detailed balance with unit sticking on r2SCAN+rVV10//rev-vdW-DF2 run on AlCpCl2 adsorbed on Al-terminated D023-ZrAl3(110) (remark: the same calculation in rev-vdW-DF2 missed its lab check on binding energies) finished: desorption rate constant at 200 °C, log10(k/s⁻¹) = -6.5, desorption rate constant at 300 °C, log10(k/s⁻¹) = -2.3, desorption rate constant at 400 °C, log10(k/s⁻¹) = 0.6
detailed balance with unit sticking on r2SCAN+rVV10//rev-vdW-DF2 run on Al(CH3CH(CH2)CH3)2I adsorbed on Al/Cu-terminated η2-CuAl(001) (axes b < c < a) (remark: the same calculation in rev-vdW-DF2 missed its lab check on binding energies) finished: desorption rate constant at 200 °C, log10(k/s⁻¹) = -3.4, desorption rate constant at 300 °C, log10(k/s⁻¹) = 0.5, desorption rate constant at 400 °C, log10(k/s⁻¹) = 3.1
detailed balance with unit sticking on optB88-vdW//rev-vdW-DF2 run on CH4 adsorbed on Al/Ru-terminated RuAl(110) (remark: the same calculation in rev-vdW-DF2 missed its lab check on binding energies) finished: desorption rate constant at 200 °C, log10(k/s⁻¹) = 11.0, desorption rate constant at 300 °C, log10(k/s⁻¹) = 11.3, desorption rate constant at 400 °C, log10(k/s⁻¹) = 11.4
detailed balance with unit sticking on rev-vdW-DF2 run on cyclo[CH2CH2CH2CH2CH2CH2] adsorbed on a Mo/Si-terminated tetragonal MoSi2(110) slab (remark: this method missed its lab check on binding energies) finished: desorption rate constant at 200 °C, log10(k/s⁻¹) = 9.0, desorption rate constant at 300 °C, log10(k/s⁻¹) = 10.1, desorption rate constant at 400 °C, log10(k/s⁻¹) = 10.8